Simulation summary

ωB97X-D3(BJ) gives gaseous WCl3Br2⁺ (singlet, cation of: dibromotrichlorotungsten) a smallest Cl–W–Cl bond angle of 89 deg and a maximum Cl-W-Cl angle of 177 deg.

HSE06 on r²SCAN geometries gives an O atom (bonded to 2 In and 2 Zn; 3.26 Å from the defect) at an O vacancy holding one H (charge -1; as H on metal; the missing O was bonded to 2 In and 1 Ga; nearest metals In at 2.0 Å, In at 2.3 Å, Ga at 2.4 Å, Ga at 3.0 Å and Zn at 3.5 Å) in amorphous In-Ga-Zn-O (In:Ga:Zn = 3:1:2) (remark: such values missed their lab check; a learned potential made the glass; metals trap two of the electrons, and in HSE06 such forms are almost never as stable as charge +1) a ¹⁷O C_Q of -3.38 MHz.

DFT (r2SCAN) predicts that an O atom (bonded to 2 In and 1 Ga; 2.99 Å from the defect) at an O vacancy holding one H (charge -1; as H on metal; the missing O was bonded to 1 In, 1 Ga and 1 Zn; nearest metals In at 1.7 Å, In at 2.0 Å, In at 2.3 Å, Zn at 2.3 Å and Zn at 3.7 Å) in amorphous In-Ga-Zn oxide (In:Ga:Zn = 5:1:6) (remark: not checked against measurements; a learned potential made the glass; the structure isn't a minimum in HSE06; metals trap two of the electrons, and in HSE06 such forms are almost never as stable as charge +1; without the cell's charged background, about 0.2 eV higher per unit of positive charge; with the core hole its sign may differ) has an O 1s binding energy shift in the initial-state approximation, relative to the O mean in the pristine film of -0.17 eV and an initial-state chemical shift of the O 1s XPS binding energy from the same atom's defect-free value of -0.06 eV.

LAK gives C15 HfNi2 (Fd-3m) (r2SCAN structure) a mean Fermi velocity vF of 3.00 ×10⁵ m/s.

DFT (r2SCAN) predicts that a free-standing 0.47 nm diameter [100] nanowire of RuSi (Pm-3m) (4 atoms per repeat, as Ru2Si2) has an average relaxation-induced bond strain with respect to the ideal as-cut geometry of -5.0 % and a largest center-to-center distance between atoms across the nanowire of 2.7 angstrom.

HSE06 (relaxed in HSE06) predicts that V_O filled by one H in amorphous InGaZnO4 (cooling rate = 3 K/ps) (n-type limit (EF at the CBM), references ½O2 and ½H2) (remark: a learned potential made the glass; not checked against measurements; some of its traps are shallow in r2SCAN, and may ionise in a larger cell) has a std. dev. of formation energy over sites, q = -1 of 0.48 eV.

optB88-vdW//rev-vdW-DF2 predicts that Ir(acac)(CO)2 adsorbed on Ir(111) precovered with 5.0 O per nm² (1.61 nm² cell, acac: acetylacetonate) (remark: the same calculation in rev-vdW-DF2 missed its lab check on clean surfaces) has an adsorbate binding energy (negative = attractive) of -2.53 eV and a ΔΔE_ads vs. clean surface (positive = weaker binding) of 0.47 eV.

rev-vdW-DF2 predicts that bond scission in SiF2I* yielding SiFI* + F* on hexagonal MoSi2(10-11) terminated by Si atoms (remark: not checked against measurements; the surface itself rearranges) has a ΔE_rxn (species adsorbed separately) of -0.02 eV.

LAK on r²SCAN geometries gives an O atom (bonded to 3 In and 1 Zn at 2.04 to 2.13 Å) in amorphous In-Zn oxide (In:Zn = 5:1) (defect-free, quenched sample 1) (remark: such values missed their lab check; a learned potential made the glass) a ¹⁷O C_Q of -2.82 MHz.

r²SCAN+rVV10 gives a surface O atom (bonded to H and Si, and to Hf of the adsorbate; donating an H bond to O; level with the adsorbate-free surface's top heavy atom) beside the adsorbed product of the step O-HfBr3* + H2S → O-HfBr2(SH)* + HBr (earlier: HfBr4 binds at O-H and loses Br as HBr) on SiO2(101) (α-cristobalite, single SiOH: 4.9 nm⁻²) (coverage 0.61 × 10¹⁴ cm⁻²) (remark: the product may have lower forms) a bonded O–H distance of 0.97 angstrom, a bonded O–Si distance of 1.68 angstrom, an O–Hf(ads) bond length of 2.35 angstrom and a H···A contact length of the donated hydrogen bond (A = O) of 2.29 angstrom.

HSE06 on r²SCAN geometries predicts that a Ga atom (bonded to 4 O at 1.81 to 1.89 Å) (the lower in coupling of 2 such) in amorphous In-Ga-Zn-O (In:Ga:Zn = 1:3:2) (defect-free, melt-quenched sample 7) (remark: such values missed their lab check; a learned potential made the glass) has a gallium-71 quadrupolar coupling C_Q of -7.2 MHz.

r²SCAN on r²SCAN+rVV10 geometries predicts that an O atom (bonded to C, and to Al of the surface) of intact adsorbed HCHO on amorphous Al2O3 bearing 7.2 OH groups per square nanometer (coverage 0.90 × 10¹⁴ cm⁻²) (remark: one small patch, and a learned potential made the glass; the surface is metastable, as it has a lower form; at best metastable, as a reacted form is lower) has a Bader charge on O in the ground state of -1.21 e.

scalar-relativistic LDA predicts that an isolated Br⁰–Re⁰ atom pair (lowest state found, E(AB) − E(A) − E(B)) (remark: not checked against measurements) has a potential energy of interaction with the atoms 0.35 Å apart of 8935.5 eV, a potential energy of interaction with the atoms 0.4 Å apart of 6111.4 eV, a potential energy of interaction with the atoms 0.45 Å apart of 4310.5 eV, a potential energy of interaction with the atoms 0.5 Å apart of 3083.1 eV, a potential energy of interaction with the atoms 0.6 Å apart of 1609.7 eV and a potential energy of interaction with the atoms 0.7 Å apart of 899.9 eV.

r²SCAN+rVV10 gives oxygen-deficient ferroelectric o-phase HfO2 (Pca2_1), uncompensated, O-site vacancy fraction 1.56% (monodomain (111) epilayer, biaxial strain ε∥ = -2%, Hf32O63 cell, longest lattice axis as 1, direction of P from the fluorite parent as 3) a clamped-ion piezoelectric coefficient e33 of 0.63 C/m², an internal-relaxation part of the piezoelectric stress coefficient e33 of -2.52 C/m² and a frozen-ion elastic constant C33 of 469 GPa.

ωB97M-V with measured sublimation enthalpies and rev-vdW-DF2's formation energy of the solid gives the reaction Ta(N(CH3)2)5(g) + 2 SiH3CH3(g) → TaSi2(s) + 5 HCN(g) + 9/2 H2(g) + 7 CH4(g) (remark: this method missed its lab check) a ΔHr at 298 K of 3.25 eV.

scalar-relativistic r²SCAN gives an isolated Li⁰–C⁰ atom pair (lowest state found, E(AB) − E(A) − E(B)) (remark: not checked against measurements) a potential energy of interaction with the atoms 0.25 Å apart of 341.6 eV, a potential energy of interaction with the atoms 0.3 Å apart of 230.6 eV, a potential energy of interaction with the atoms 0.35 Å apart of 159.7 eV, a potential energy of interaction with the atoms 0.4 Å apart of 113.2 eV, a potential energy of interaction with the atoms 0.45 Å apart of 82.15 eV and a potential energy of interaction with the atoms 0.5 Å apart of 60.99 eV.